| Formula | Space group | System | Method | Substitutional energy [eV] |
|---|---|---|---|---|
| MoPt2Cu | P4/mmm | W substituting for Mo, 1 in 8 | DFT (PBEsol) | 0.06 |